First-principles data

| compound | symmetry | case | theory | remark | result |
|---|---|---|---|---|---|
| α-cristobalite SiO$_{2}$(101) surface with 4.9 single silanol groups/nm² | - | reaction O-H* + SiCl4 + NMe3 → O-SiCl3* + NMe3·HCl (first ligand exchange), simulation box cross-sectional area: 1.63 nm2 | transition-state theory on rev-vdW-DF2//r2SCAN+rVV10 | r2SCAN+rVV10 missed its lab check on barriers; a lower path may exist | log10 of the first-order rate constant in s⁻¹ for barrier crossing from the adsorbed state at 100 °C 1.6; log10 of the first-order rate constant in s⁻¹ for barrier crossing from the adsorbed state at 200 °C 3.6; log10 of the first-order rate constant in s⁻¹ for barrier crossing from the adsorbed state at 300 °C 4.9; log10 of the first-order rate constant in s⁻¹ for barrier crossing from the adsorbed state at 400 °C 5.9 |
| β-ZrF4(100) with one added ZrF4 unit | - | reaction Zr* + 4 F* + CO(g) → ZrF4(CO)(g) at the added Zr atom (originally bonded to 6 F), 1.54 nm² cell | RPBE//r2SCAN+rVV10 | not checked against measurements | overall reaction energy, normalised to the number of atoms removed -0.31 eV |
| bare In0.5Ga0.5As(110) | - | O atom (bonded to Mo) of intact adsorbed MoO2Cl2, coverage 0.69 per nm² | HSE06 ΔSCF on r2SCAN+rVV10 geometries | its lab check passed, but had no case like this; the alloy is an ordered stand-in; less sure, as electrons probably drifted into a level that the hole pulls down | O 1s core ionization energy (relative to the vacuum level of the surface with no adsorbate, calibrated using one experimental peak) 535.77 eV |
| RuCp2 adsorbed on GaAs(100)-(2×2), ending in As-S pairs | - | coverage 0.78 per nm², intact | RPBE-D3//r2SCAN+rVV10 | not checked against measurements | adsorption energy (negative if bound) -0.64 eV |
| amorphous mixed oxide of indium, gallium and zinc in the atomic proportions 2:3:1 | - | O atom (bonded to 1 In, 1 Ga and 2 Zn; 2.91 Å from the defect) at an O vacancy (charge 0; the missing O was bonded to 2 Ga and 1 Zn; nearest metals Ga at 0.9 Å, Ga at 2.0 Å, Zn at 2.2 Å, Zn at 2.9 Å and Ga at 3.2 Å) | LAK on r2SCAN geometries | such values missed their lab check; a learned potential made the glass; includes a lasting rearrangement of the glass | nuclear quadrupole coupling constant C_Q of ¹⁷O 2.72 MHz |
| pristine monoclinic HfO$_{2}$($\bar{1}$11) | - | C atom (in C2H6N; bonded to 3 H and N; one of 2 alike) of the adsorbed product of the step SiH(NMe2)3 → SiH(NMe2)2* + NMe2*, adsorbed at an areal density of 0.76/nm² | PBEsol ΔSCF on r2SCAN+rVV10 geometries | not checked against measurements; the product may have lower forms | C 1s core-level shift relative to C bonded to 3 H and N in gas-phase SiH(NMe2)3 -1.07 eV |
| chlorine-on-oxygen substitutional defect in amorphous indium-gallium-zinc oxide (In:Ga:Zn molar ratio of 1:1:2) | - | O site, first shell in the undefected cell: 2 Zn at 1.97, 2.07 Å + 2 In at 2.13, 2.29 Å | DD-PBE0 | a learned potential made the glass; not checked against measurements; one site in one model | Fermi level, counted upwards from the conduction band minimum, at which the ion takes two electrons and parts into a neutral O vacancy and a distant ion (charge +1) 0.13 eV |
| hydrolysis of the Y–O bond in the Y$_{2}$O$_{3}$ cluster model Y(OH)$_{2}$(H$_{2}$O)-OY(OH)$_{2}$(H$_{2}$O) by H2O in aqueous solution | - | hydrolytic cleavage in neat water with 3 additional explicit waters | ωB97M-V/SMD//B3LYP-D4 | this method missed its lab check; the metal has fewer neighbors than in many solids, so may react far more easily than its film; the metal may hold too few waters; ωB97M-V's barriers on metals are below measured ones; forms with a further bridge, which can be much lower, were left out | gas-phase electronic component of the free-energy barrier at 25 °C 44.9 kJ/mol; contribution of implicit solvation to the free energy of activation at 25 °C -18.1 kJ/mol; thermal enthalpy term ΔH‡_therm of the Gibbs energy of activation at 25 °C -6.0 kJ/mol; entropic barrier −TΔS‡ at 25 °C 13.7 kJ/mol |
| fluorinated rutile SnO$_{2}$(110) surface with F coverage of 9.3 nm⁻² | - | reaction Sn* + 4 F* + H(Me2amd)(g) → Sn vacancy + SnF3(Me2amd)(g) + HF(g) (Me2amd = N,N'-dimethylacetamidinate) at a top Sn atom (originally bonded to 5 O and 1 F), periodic surface cell, 1.29 nm² in area | HSE06-D3(BJ)//r2SCAN+rVV10 | r2SCAN+rVV10 missed its lab check on which materials etch; sensitive to the slab's thickness | overall reaction energy, normalised to the number of atoms removed 5.03 eV |
| diamond cubic silicon | Fd$\bar{3}$m | complex of an interstitial fluorine atom and an interstitial oxygen atom, net spin moment: 1 μB for charge 0, 0 μB for charge -1, metastable defect configuration for charge 0 | HISS | one charge is never the lowest (negative U); such barriers missed their lab check, and real ones can be far lower | height of the crossing point above the initial-state minimum in the configuration coordinate diagram, electron capture at q = 0 0.08 eV |
| HfO$_{2}$ in the tetragonal P42/nmc phase with 3.12% scandium and 3.12% vanadium substitution on the cation sublattice | - | σ = 0, single SQS configuration, Hf$_{30}$ScVO$_{64}$ | r2SCAN+rVV10 | - | effective coordination number of Sc 6.4; average bond length of Sc 2.160 Å; effective coordination number of Hf 6.5; average bond length of Hf 2.131 Å; effective coordination number of V 4.0; average bond length of V 1.740 Å |
| Al(C2H5)2Cl adsorbed on Al/Rh-terminated RhAl(110) | - | - | rev-vdW-DF2 | this method missed its lab check on binding energies | ΔG of adsorption at 300 °C and a pressure of 10 Pa, harmonic adsorbate model -0.08 eV; ΔG of adsorption at 400 °C and a pressure of 10 Pa, harmonic adsorbate model 0.20 eV |
| w-aluminum nitride | - | interstitial chromium atom, defects with charge +3 and 3 unpaired electrons, no phonon scattering by free carriers, mean over crystal directions | r2SCAN + T-matrix and Boltzmann transport | this method missed its lab check on dopants that give free carriers; the defect's scattering is probably a little low; leaves out scattering by the defect's spin or reorientation | n$_{defect}$ for a 10% reduction in κ$_{L}$ at 300 K 4.6e+18 per cm³; n$_{defect}$ for a 50% reduction in κ$_{L}$ at 300 K 6.2e+19 per cm³ |
| Si$_{2}$Cl$_{6}$ adsorbed on Si$_{0.5}$Ge$_{0.5}$(100) with OH on the Si and H on the Ge of each dimer, on alternate sides of the row | - | molecular adsorption, coverage 0.82 nm⁻² | r2SCAN+rVV10 | one random arrangement of the alloy | net atoms-in-molecules (Bader) charge on the adsorbate -0.02 e; adsorbate-induced shift of the vacuum level 0.27 eV |
| Hf$_{0.5}$Zr$_{0.5}$O$_{2}$ in the antipolar Pbca phase with La substituting on 6.25% of cation sites and O-site vacancies on 1.56% (compensating) plus 1.56% (uncompensated) of O sites | - | σ = 0, single SQS configuration, Hf$_{15}$Zr$_{15}$La$_{2}$O$_{62}$ | PBEsol | not checked against measurements | smallest of the three pseudocubic lattice parameters 5.027 Å; length of the middle pseudocubic axis 5.096 Å; largest pseudocubic lattice parameter 5.257 Å |
| a free-standing (111) film of 8 cation layers cut from polar orthorhombic (Pca21) Hf0.5Zr0.5O2 | - | polar axis c, Hf and Zr in alternate planes, with 4 × (O replaced by 2 F) on each face per 45 Å² cell | LDA on r2SCAN+rVV10 geometries | not checked against measurements | vacuum level offset ΔE$_{vac}$ (positive polar face minus negative polar face) -1.74 eV |
| (10$\bar{1}$0) face of beta-Si$_{3}$N$_{4}$ carrying 4.5 NH$_{2}$ sites and 4.5 NH sites per nm² | - | band of the Hf-N stretch of N bonded to two C and Hf (mixed with the rock of CH3 bonded to N; 2 modes per cell) at the reacting site after the step N-H* + Hf(NMe2)4 → N-Hf(NMe2)3* + HNMe2, computational cell 1.3 nm² in area | r2SCAN+rVV10 | the product may have lower forms | mean bond distance of the stretching bonds 2.059 Å; bond-projected interatomic force constant in Cartesian coordinates 16.1 eV/Å² |
| H diffusion in fcc Cu (bulk) | - | - | RPBE | the same calculation in r2SCAN missed its lab check | overall diffusion activation energy (migration plus any defect formation) 0.31 eV |
| HCOOH* decomposition to COOH* + H* over Ru(10$\bar{1}$5) in the presence of coadsorbed ethylcyclopentadienyl (EtCp) at 1.8 nm⁻² | - | slab area 1.69 × 10⁻¹⁴ cm² per cell | harmonic transition-state theory on rev-vdW-DF2 | this method missed its lab check on clean surfaces' barriers; the saddle is mainly another motion than the bond's breaking | log10 of the reverse rate coefficient in s⁻¹ per surface site at 300 °C, for unit coverages of the reacting species 5.1 |
| Si on Hf's site near the interface of amorphous HfO2 on amorphous InGaZn4O7 | - | 1.2 Å into the amorphous HfO2 from interface 1, at a site bonded to 5 O | r2SCAN | one site in one model; shallow levels aren't counted; includes a wider rearrangement of the stack | charge state stable throughout the band gap of amorphous InGaZn$_{4}$O$_{7}$ 0.00 e |
| β-PbF2(111) | - | reaction Pb* + F* + Zn(C2H5)2(g) → Pb(C2H5)* + ZnF(C2H5)(g) at a top Pb atom (originally bonded to 7 F), 1.35 nm² cell | r2SCAN+rVV10 | not checked against measurements; may include a rearrangement of the surface | reaction energy of the ligand uptake step 0.92 eV |
| hydroxylated wurtzite ZnO(0001), OH_br density = 5.6 nm⁻² (br = bridging) | - | reaction O-ZnEt* + H2O2 → O-Zn(OEt)* + H2O (oxidant's insertion; following O-H* + ZnEt2 → O-ZnEt* + C2H6; the grafted Zn is bonded to one O and one OH of the surface), slab model with a 1.08 nm² lateral cell | r2SCAN+rVV10 | not checked against measurements; a higher saddle may lie on the way; other bonds change too; the polar slab has an unscreened field; the saddle covers only a later part of the step | energy barrier measured from the start of the path 3.45 eV; E$_{TS}$ relative to separated reactants -2.08 eV |
| polar Pca2_1 HfO$_{2}$(001) slab between the (110) faces of two molybdenum electrodes shorted together | - | 8 cation planes thick, bcc Mo strained to fit the film, abrupt single-domain model, polarization counted from cubic fluorite, with 1/2 O added and 1/2 H added for each outermost cation at its top interface, polarized toward the top interface, at the interface that the polarization points toward | r2SCAN+rVV10 | not checked against measurements | Δz$_{max}$ of the film's O beyond its outermost cations 1.31 Å |
| anatase TiO$_{2}$ co-doped with 1 Sc and 1 P on Ti sites per 16 formula units | - | most favorable arrangement found, no external stress | HSE06 on r2SCAN+rVV10 geometries | the same calculation in r2SCAN+rVV10 missed its lab check; these methods wrongly put other TiO2 phases below rutile | total-energy difference (this phase minus rutile) -108.5 meV per formula unit |